Task: estimate the r2SCAN+rVV10 result for the reaction Mo(CO)6 → Mo(CO)5* + CO on α-cristobalite SiO2(101) with 4.9 OCH3 per nm² (1.63 nm² cell) (remark: this method missed its lab check on barriers).
Answer: E_TS − E(separated reactants) 0.81 eV

Q: What does optB88-vdW//r2SCAN+rVV10 give for H2O adsorbed on a full inhibitor layer of trimethoxy(phenyl)silane (bound by SiPh(OMe)3 + H* → SiC8H11O2* + CH4O; 2.5 per nm²) on amorphous HfO2 with 6.7 OH per nm² (1.19 nm² cell) (remark: r2SCAN+rVV10 missed its lab check on layers' densities and losses; one patch of a glass that a learned potential made)?
A: The molecular ΔE_ads (negative for binding) is -0.64 eV.

Q: What does transition-state theory on optB88-vdW//r2SCAN+rVV10 give for the reaction ZrCp(NMe2)3 → Zr(C5H5)(NMe2)2* + NMe2* (ZrCp(NMe2)3 = (cyclopentadienyl)tris(dimethylamido)zirconium) at a full inhibitor layer of aniline (bound by aniline → C6H6N* + ½ H2; 4.5 per nm²), less one molecule per cell, on clean TiN (100) facet (1.78 nm² slab cell, gas phase at 10 Pa) (remark: not checked against measurements; with estimated vibrations)?
A: The Arrhenius parameter E_a for the rate constant from the adsorbed state at 250 °C is 1.88 eV, the common logarithm of the forward reaction rate coefficient (per second, from the adsorbed state) at 250 °C is -10.0, the log10(k_rev/s⁻¹) at 250 °C is -4.1 and the log10 of the reactive uptake coefficient at 250 °C is -20.1.

Task: estimate the optB88-vdW//r2SCAN+rVV10 result for RuO4 adsorbed on a full inhibitor layer of (dimethylamino)dimethyl(octyl)silane (bound by SiMe2(nOct)(NMe2) → SiC12H28N* + ½ H2; 1.9 per nm²), less one molecule per cell, on bare Ru(0001) (1.57 nm² cell) (remark: not checked against measurements; the reference layer relaxed to a lower form).
Answer: molecular ΔE_ads (negative for binding) -3.70 eV

Q: What does transition-state theory on rev-vdW-DF2//r2SCAN+rVV10 give for the reaction Hf(NMe2)4 → C8H23HfN4* + H* (by C-H scission, on the surface's metal atoms; Hf(NMe2)4 = tetrakis(dimethylamido)hafnium) at a full inhibitor layer of butanethiol (bound by BuSH → C4H9S* + ½ H2; 5.3 per nm²), less one molecule per cell, on W(110)-(2×1)-O (0.5 ML, threefold hollow sites) (1.70 nm² slab cell, gas phase at 10 Pa) (remark: not checked against measurements; a product has no bond to the surface, and might desorb; the reference layer relaxed to a lower form; with estimated vibrations)?
A: The log10(k_rev/s⁻¹) at 250 °C is 2.8.

Q: What does RPBE//r2SCAN+rVV10 give for the reaction C8H18O3P* + H2O → OctPO3H2 + OH* at a full inhibitor layer of octylphosphonic acid (bound by OctPO3H2 → PC8H18O3* + ½ H2; 5.4 per nm²) on bare Cu(111) (1.48 nm² cell) (remark: r2SCAN+rVV10 missed its lab check on layers' densities and losses; a higher saddle may lie on the way; an unconfirmed saddle; other bonds change too)?
A: The E_TS − E(separated reactants) is 1.30 eV.